Task: estimate the r2SCAN+rVV10 result for tetragonal CoNiHg2 (space group P4/mmm).
Answer: magnetic moment 0.43 μB/atom

Task: estimate the PBEsol result for orthorhombic HfVW2 (space group Cmmm) (on the lattice of NbVW2).
Answer: resistivity at 300 K 15.7 μΩ cm

Task: estimate the HSE06 result for orthorhombic Al5Sb3Se3 (space group Pmm2) (on the lattice of Al5As3Se3).
Answer: theoretical band gap 0.87 eV

Task: estimate the PBEsol result for Sc3RuLiAg (space group I4/mmm).
Answer: density of states within about 0.4 eV of the Fermi level 0.797 states/eV per atom, shear modulus (Hill average) 37.71 GPa, Young's modulus (Hill average) 97.67 GPa, highest zone-centre vibration of the computed cell 370.4 cm⁻¹, energy of mixing from Sc3RuAg2 and Sc3RuLi2 in the P4/mmm structure -32.18 meV/atom and Poisson's ratio (Hill average) 0.295

Q: What does HSE06 give for orthorhombic Ba2AlTaO6 (space group Pmmm) (on the lattice of Pb2AlTaO6)?
A: The theoretical smallest direct gap is 2.592 eV.

Task: estimate the r²SCAN result for orthorhombic CsNa2Bi (space group Pmmn) (at 3 GPa) (remark: doubtful: the result may have an error that comes from the set-up or the analysis).
Answer: lowest optical phonon at the zone centre (negative if imaginary) 41.17 cm⁻¹

Q: What does r²SCAN give for rhombohedral ordered Rb0.8K0.2H (space group R-3m) (remark: doubtful)?
A: The hole mass (harmonic mean over directions) is 1.024 m_e.

Q: What does SevenNet-l3i5 (machine-learned potential) give for Li5TlO4 (space group P2/m)?
A: The shear modulus (Hill average) is 40.91 GPa, the Young's modulus (Hill average) is 103.5 GPa, the Poisson's ratio (Hill average) is 0.265, the longitudinal speed of sound in a polycrystal is 5.058 km/s, the transverse speed of sound in a polycrystal is 2.859 km/s and the elastic Debye temperature is 438.6 K.

Task: estimate the r²SCAN result for Hf2N2Se (space group Immm) (remark: doubtful).
Answer: electron effective mass 0.45 m_e

Q: What does SCAN+rVV10 give for tetragonal BaZn2Sb (space group P4mm)?
A: The volume is 28.3 Å³/atom.

Q: What does PBEsol give for monoclinic La2C2N4ClF (space group Pm)?
A: The volume is 14.9 Å³/atom.

Q: What does r²SCAN give for monoclinic VBiO5 (space group C2/c) (remark: doubtful)?
A: The hole mass (harmonic mean over directions) is 3.337 m_e.

Q: What does HSE06 give for orthorhombic Cu2SiSe3 (space group Imm2) (on the lattice of Cu2SiS3)?
A: The theoretical smallest direct gap is 0.821 eV.

Task: estimate the PBEsol result for tetragonal LaAg2Ga2 (space group I4/mmm).
Answer: resistivity at 300 K 20.0 μΩ cm

Task: estimate the HISS result for tetragonal Rb5AgO2Te (space group P4/mmm).
Answer: theoretical band gap 2.95 eV

Task: estimate the PET-OMat-S (machine-learned potential) result for monoclinic Ba2N2Br (space group C2/c).
Answer: volume 26.0 Å³/atom

Q: What does HSE12s give for Y2TiInN (space group P4/mmm)?
A: The theoretical band gap is 0.00 eV.

Task: estimate the GAM result for orthorhombic Al6ZrSn (space group Amm2).
Answer: formation energy -0.07 eV/atom

Task: estimate the AM05 result for hexagonal Ni3Ag3Sn2 (space group P-6m2).
Answer: theoretical band gap 0.00 eV

Task: estimate the r²SCAN result for monoclinic Ta3MoW2B6 (space group C2).
Answer: mean distance from Mo to its 7 nearest neighbours 2.388 Å and mean distance from W to its 7 nearest neighbours 2.385 Å

Q: What does HSE06 give for monoclinic Ba2Cu2STeSe (space group Cm) (+2% biaxial strain in the (001) plane, other dimensions held)?
A: The theoretical smallest direct gap is 1.927 eV, the energy relative to the unstrained cell is 6.389 meV/atom and the mean in-plane stress, positive in tension is 1.848 GPa.

Q: What does PET-OMat-S (machine-learned potential) give for hexagonal SrHgSi (space group P63/mmc)?
A: The shear modulus (Hill average) is 24.35 GPa, the Young's modulus (Hill average) is 60.95 GPa, the elastic constant C11 is 97.79 GPa, the elastic constant C12 is 10.29 GPa, the elastic constant C13 is 33.79 GPa and the elastic constant C33 is 39.61 GPa.

Q: What does HSE06 give for orthorhombic CsCuO (space group Cmcm)?
A: The formation energy is -1.01 eV/atom.

Task: estimate the r²SCAN result for hexagonal TiPtGe (space group P-6m2).
Answer: lowest optical phonon at the zone centre (negative if imaginary) 98.49 cm⁻¹